{"formula": "Ru(0001) with no preadsorbed species", "case": "band of the symmetric C-H stretch of CH3 bonded to Si (one mode per cell) at the reacting site after the step SiHMe3 → SiMe3* + H*, 1.0 nm² surface cell", "xc": "r²SCAN+rVV10", "remark": "not checked against measurements; the product may have lower forms", "infrared intensity (per cell, field normal to the surface) [km/mol]": 9.0}
{"formula": "α-cristobalite SiO2(101) slab bearing 4.9 single silanols (≡Si-OH) per square nanometer of surface", "case": "band of the antisymmetric Hf-Cl stretch of Cl bonded to Hf (mixed with the torsion of OH bonded to Si; one mode per cell) at the reacting site before the step O-HfCl3* + H2 → O-HfHCl2* + HCl (earlier: HfCl4 binds at O-H and loses Cl as HCl), 1.6 nm² surface cell", "xc": "PBEsol", "remark": "not checked against measurements; less sure, as it couples to atoms that were held; rough, from few k-points", "infrared intensity (per cell, summed over both in-plane directions) [km/mol]": 23}
{"formula": "InGaZnO4 (amorphous, surface OH: 6.9 nm⁻²)", "case": "band of the symmetric C-H stretch of CH3 bonded to Si (2 modes per cell) at the reacting site before the step O-H* + O-SiMe2(NMe2)* → (O)2SiMe2* + HNMe2 (earlier: SiMe2(NMe2)2 binds at O-H and loses NMe2 as HNMe2), 1.2 nm² surface cell", "xc": "rev-vdW-DF2", "remark": "not checked against measurements; one small patch, and a learned potential made the glass", "infrared intensity (per cell, field normal to the surface) [km/mol]": 2.1}
{"formula": "Si0.5Ge0.5(100)-(2×1):H (one H bonded to each dimer atom)", "case": "band of the rock of CH3 bonded to C (mixed with the rock of CH2 bonded to C and N; one mode per cell) at the reacting site after the step Si-H* + Hf(NEtMe)4 → Si-Hf(NEtMe)3* + HNEtMe, 1.2 nm² surface cell", "xc": "rev-vdW-DF2", "remark": "not checked against measurements; one random arrangement of the alloy; the product may have lower forms", "infrared intensity (per cell, field normal to the surface) [km/mol]": 0.2}
{"formula": "clean Ge(001)-2×1", "case": "band of the Ge-P stretch of PH2 bonded to Ge (one mode per cell) at the reacting site after the step PH3(g) → PH2* + H* (at the two atoms of one dimer (bare Ge and bare Ge)), 2.6 nm² cell", "xc": "PBEsol", "remark": "not checked against measurements; the product may have lower forms", "infrared intensity (per cell, field normal to the surface) [km/mol]": 1.3}
{"formula": "NH2/NH-terminated amorphous Si3N4 (4.3 NH2/nm², 4.3 NH/nm²)", "case": "band of the symmetric N-H stretch of hydrogen-bonded NH2 bonded to Si (mixed with the antisymmetric N-H stretch of weakly hydrogen-bonded NH2 bonded to Si; one mode per cell) at the reacting site before the step N-H* + HfCl4 → N-HfCl3* + HCl, 1.2 nm² surface cell", "xc": "rev-vdW-DF2", "remark": "not checked against measurements; one small patch, and a learned potential made the glass", "infrared intensity (per cell, field normal to the surface) [km/mol]": 0.6}
{"formula": "OH-functionalized 4H-SiC(0001) with one group per top-layer Si atom", "case": "band of the O-H stretch of weakly hydrogen-bonded OH bonded to Hf and Si (one mode per cell) at the reacting site after the step O-H* + HfCl4 → O-HfCl3* + HCl, 1.0 nm² surface cell", "xc": "rev-vdW-DF2", "remark": "not checked against measurements; an idealized termination; the product may have lower forms", "infrared intensity (per cell, field normal to the surface) [km/mol]": 1.1}
{"formula": "Si(100)-(2×1), with one H on each dimer atom", "case": "band of the rock of CH3 bonded to Al (the lower in wavenumber of 2 such; 2 modes per cell) at the reacting site after the step Si-H* + AlMe3 → Si-AlMe2* + CH4, 1.2 nm² cell", "xc": "rev-vdW-DF2", "remark": "not checked against measurements; the product may have lower forms", "infrared intensity (per cell, field normal to the surface) [km/mol]": 0.2}
{"formula": "Ir(111) with no preadsorbed species", "case": "band of the rock of CH3 bonded to Si (the highest in wavenumber of 3 such; 3 modes per cell) at the reacting site before the step Cl* + SiMe3* → SiMe3Cl (earlier: SiMe3Cl dissociates at its bond to Cl), 1.0 nm² surface cell", "xc": "PBEsol", "remark": "not checked against measurements", "infrared intensity (per cell, field normal to the surface) [km/mol]": 59}
{"formula": "bare α-Al2O3(0001)", "case": "band of the symmetric Si-C stretch of CH3 bonded to Si (mixed with the Al-O stretch of O bonded to three Al and Si; one mode per cell) at the reacting site after the step SiMe3(NMe2) → SiMe3* + NMe2*, 1.4 nm² cell", "xc": "PBEsol", "remark": "not checked against measurements; other bonds also changed, which the equation doesn't show; the product may have lower forms; rough, from few k-points", "infrared intensity (per cell, summed over both in-plane directions) [km/mol]": 27}
{"formula": "adsorbate-free MgO(100)", "case": "band of the rock of CH3 bonded to Mg and Si (mixed with the rock of CH3 bonded to Si; the lower in wavenumber of 2 such; 2 modes per cell) at the reacting site after the step SiMe3(NMe2) → SiMe3* + NMe2*, 1.4 nm² surface cell", "xc": "HSE06-D3(BJ)", "remark": "not checked against measurements; the product may have lower forms", "infrared intensity (per cell, field normal to the surface) [km/mol]": 0.5}
{"formula": "clean Si0.25Ge0.75(001) with the 2×1 reconstruction", "case": "band of the Si-H stretch of SiH bonded to two Ge and Si (one mode per cell) at the reacting site after the step AsH3(g) → AsH2* + H* (at the two atoms of one dimer (bare Si and bare Si)), 2.5 nm² surface cell", "xc": "rev-vdW-DF2", "remark": "not checked against measurements; the product may have lower forms", "infrared intensity (per cell, field normal to the surface) [km/mol]": 14}
{"formula": "Rh(111) with no preadsorbed species", "case": "band of the up-and-down vibration of H bonded to three Rh (one mode per cell) at the reacting site before the step NMe2* + H* → HNMe2 (earlier: HNMe2 dissociates at a bond to H), 1.0 nm² surface cell", "xc": "r²SCAN+rVV10", "remark": "not checked against measurements", "infrared intensity (per cell, field normal to the surface) [km/mol]": 0.1}
{"formula": "W(110) with 0.5 ML O in threefold hollows, (2×1)", "case": "band of the torsion of CH3 bonded to N (mixed with the W-N stretch of N bonded to two C and two W; one mode per cell) at the reacting site after the step SiMe3(NMe2) → SiMe3* + NMe2*, 1.1 nm² surface cell", "xc": "rev-vdW-DF2", "remark": "not checked against measurements; the product may have lower forms; less sure, as it couples to atoms that were held", "infrared intensity (per cell, field normal to the surface) [km/mol]": 0.9}
{"formula": "Co(0001) with no preadsorbed species", "case": "band of the symmetric Hf-Cl stretch of Cl bonded to Hf (one mode per cell) at the reacting site after the step HfCl4 → HfCl3* + Cl*, 0.8 nm² surface cell", "xc": "rev-vdW-DF2", "remark": "not checked against measurements; the product may have lower forms", "infrared intensity (per cell, field normal to the surface) [km/mol]": 0.9}
{"formula": "hydroxylated m-HfO2(-111) surface (OH coverage: 2.3 nm⁻² terminal, 2.3 nm⁻² bridging)", "case": "band of the skeletal bend at CH bonded to two C (mixed with the C-C stretch of CH bonded to two C; C-N stretch of NH bonded to C and Hf; the highest in wavenumber of 3 such; one mode per cell) at the reacting site after the step OH* + aniline → NHPh* + H2O, 1.3 nm² surface cell", "xc": "PBEsol", "remark": "not checked against measurements; the product may have lower forms", "infrared intensity (per cell, field normal to the surface) [km/mol]": 8.2}